{"compound": "W2ZrS2Se4", "space_group": "P3m1", "method": "HSE06+D3(BJ)", "remark": "doubtful: it includes the strain energy of another functional's geometry", "formation energy [eV/atom]": -0.8}
{"compound": "V3Ta2Al", "space_group": "P4/mmm", "method": "AM05", "formation energy [eV/atom]": -0.1}
{"compound": "BaBiTe2F", "space_group": "C2/m", "method": "r2SCAN-L", "remark": "doubtful: it includes the strain energy of another functional's geometry", "formation energy [eV/atom]": -1.7}
{"compound": "1T-tin(IV) selenide", "space_group": "P-3m1", "method": "r2SCAN+D3(BJ)", "formation energy [eV/atom]": -0.4, "experiment": "formation enthalpy = -0.4308 eV/atom (298 K)"}
{"compound": "InAl4N4As", "space_group": "I-4", "method": "HSE06 hybrid DFT", "formation energy [eV/atom]": -0.9}
{"compound": "WSeTe", "space_group": "C2/m", "system": "C2/m ordering, 65% unlike pairs", "method": "r2SCAN+D3(BJ)", "formation energy [eV/atom]": -0.3}
{"compound": "AgIn2AsS2", "space_group": "I-4m2", "method": "DFT-LDA", "formation energy [eV/atom]": -0.4}
{"compound": "niobium monoxide", "space_group": "P4/nmm", "method": "DFT (PBEsol)", "formation energy [eV/atom]": -1.8, "experiment": "NbO (Pm-3m): formation enthalpy = -405.8 kJ/mol (298 K)"}
{"compound": "Cs3TaSeTe3", "space_group": "R3m", "method": "DFT-LDA", "remark": "doubtful: it includes the strain energy of another functional's geometry", "formation energy [eV/atom]": -0.9}
{"compound": "ordered Al0.75In0.25SF", "space_group": "P3m1", "method": "rVV10", "formation energy [eV/atom]": -2.0}
{"compound": "NiRhF6", "space_group": "P-3", "method": "r2SCAN meta-GGA", "formation energy [eV/atom]": -1.9}
{"compound": "ordered In0.5Ga1.5Al2NP3", "space_group": "Cm", "method": "r2SCAN meta-GGA", "formation energy [eV/atom]": -0.4}
{"compound": "CoIrNi4Zn2C2", "space_group": "I4/mmm", "method": "rMS-RPBEl", "formation energy [eV/atom]": 0.0}
{"compound": "Y3Sc2AlN6", "space_group": "Pmm2", "method": "HSE06 hybrid DFT", "formation energy [eV/atom]": -1.7}
{"compound": "NbWGe", "space_group": "P4/nmm", "method": "revTPSS", "formation energy [eV/atom]": -0.2}
{"compound": "Ag4In3", "space_group": "I4/mmm", "method": "r2SCAN meta-GGA", "formation energy [eV/atom]": 0.0}
{"compound": "PbZn3Se3Te", "space_group": "Imm2", "method": "PET-OMAD-S (machine-learned potential)", "formation energy [eV/atom]": -0.4}
{"compound": "TiRuNiSi3", "space_group": "R3m", "method": "PET-OMat-S (machine-learned potential)", "formation energy [eV/atom]": -0.5}
{"compound": "Ge3Si2", "space_group": "Imma", "method": "SevenNet-0 (machine-learned potential)", "formation energy [eV/atom]": 0.0}
{"compound": "Ba3Bi2P4", "space_group": "C2/c", "method": "PET-OMAD-S+D3(BJ) (machine-learned potential)", "formation energy [eV/atom]": -0.6}
{"compound": "PbGe8Si3", "space_group": "P3m1", "method": "WC", "remark": "doubtful: it includes the strain energy of another functional's geometry", "formation energy [eV/atom]": 0.1}
{"compound": "ScInO3", "space_group": "P63/mmc", "method": "DFT-LDA", "formation energy [eV/atom]": -2.8}
{"compound": "ordered CuCNSe0.5S0.5", "space_group": "Pm", "method": "PBEsol+D3(BJ)", "remark": "doubtful: it includes the strain energy of another functional's geometry", "formation energy [eV/atom]": 0.3}
{"compound": "Sr2CoPd3Zn4", "space_group": "P-4m2", "method": "PET-OMat-S (machine-learned potential)", "formation energy [eV/atom]": -0.4}